SrPt$_{2}$As$_{2}$ (21$\bar{2}$) (P2$_{1}$/c, #14) / r²SCAN+rVV10 / electron work function: 4.0 eV
Mg$_{3}$As$_{2}$O$_{8}$ (P2$_{1}$/c, #14), temperature: 300, mass of: Mg, mass: 51.7 / Boltzmann equation in PET-MAD, on a structure that the potential relaxed and DFT didn't, with Mg's mass set to 51.7 / MLIP-BTE ⟨κ$_{l}$⟩ at room temperature with one element assigned a different mass: 5.05 W/m·K / κ$_{L}$ along the highest-κ$_{L}$ direction with one element's mass modified (BTE, MLIP, 300 K): 6.50 W/m·K / smallest principal value of the MLIP-based BTE lattice thermal conductivity tensor at room temperature with the mass of one element artificially altered: 4.30 W/m·K / ratio of maximum to minimum directional lattice thermal conductivity at room temperature from the Boltzmann transport equation with a machine learning potential and a modified atomic mass for one element: 1.51 / average isotopically pure lattice thermal conductivity at room temperature (BTE, machine-learning potential, atomic mass of one element changed): 5.10 W/m·K / phonon ⟨Γ/ω⟩ at room temperature (MLIP, BTE, modified mass for one element): 1.65 %
ZrPd$_{6}$Zn (P4/mmm, #123) / DFT (r2SCAN) / spin polarization of the current (negative for minority spin): 0.00 % / ω$_{p}$,min over all directions: 3.79 eV / free-carrier plasma frequency along the direction where it is highest: 4.22 eV / electron mean free path–resistivity product λρ_0: 15.7 10⁻¹⁶ Ω m² / minimum ρλ over the transport axes: 12.6 10⁻¹⁶ Ω m² / ρ$_{0λ}$ along the worst transport axis: 17.9 10⁻¹⁶ Ω m²
SrBi$_{2}$ (C2/m, #12) / r²SCAN+rVV10, for the best-conducting or the mean polarisation / lowest plasmon energy for the most conductive or the average polarisation: 11.33 eV
Na$_{2}$Zr(OH)$_{6}$ (R$\bar{3}$, #148) / DFT (r2SCAN) / electronic dielectric constant: 2.65
Mg4Te3Se (P-4m2) / hybrid DFT (HSE06) / theoretical electronic band gap: 3.0 eV
In$_{2}$HfO$_{5}$ (Pnma, #62), temperature: 300, mass of: Hf, mass: 47.9 / Boltzmann equation in r²SCAN, with Hf's mass set to 47.9 / average lattice thermal conductivity at room temperature (BTE, r2SCAN) with the atomic mass of one element changed: 2.67 W/m·K / maximum directional κ$_{L}$ at room temperature from the r2SCAN phonon Boltzmann transport equation with one element's mass modified: 2.92 W/m·K / smallest principal component of the lattice thermal conductivity tensor at room temperature from the Boltzmann transport equation with r²SCAN and a modified mass for one element: 2.21 W/m·K / κ$_{L}$,max/κ$_{L}$,min at room temperature (r²SCAN, BTE, mass of one element modified): 1.32 / isotopically pure average lattice thermal conductivity at room temperature (r2SCAN, BTE, one element's mass changed): 2.68 W/m·K / mean relative phonon linewidth at room temperature (BTE, r2SCAN, one element's mass changed): 5.69 %
ZrN (P6$_{3}$/mmc, #194), element: Zr / DFT (r2SCAN) / mean screening shift of the Zr 3d5/2 core level: 0.38 eV
Ba$_{2}$SnSe$_{2}$S$_{2}$ (Ama2, #40) / PBEsol, with HSE06's band energies / ambipolar charge-carrier mobility (μ$_{amb}$): 20 cm²/Vs
ScTi2N3 (Immm) / r²SCAN with the coupling to phonons / γ (r2SCAN, with SOC correction if any): 7.40 mJ/(mol K²)
Mn$_{6}$AlSi (P4/mmm, #123) / r²SCAN+DMFT at 600 K with a fixed double counting / change in resistivity ρ on lowering the assumed scattering rate from Γ to Γ/10: 5 % / thermoelectric power factor S²σ of the paramagnetic phase at 600 K from DMFT: 0.3 μW/(cm K²) / electronic contribution to the thermal conductivity of the paramagnetic phase at 600 K (DMFT): 10.8 W/m·K
SrNi$_{2}$F$_{6}$ (P$\bar{3}$1m, #162) / r²SCAN+U (remark: the magnetic order is undecided) / net magnetic moment μ: 0.4 μ_B/atom